DFT results

Pd5Sn3 (#65) by r2SCAN -> formation energy per atom -0.46 eV/atom
BaMg2IrIn (#123) by r2SCAN -> formation energy per atom -0.40 eV/atom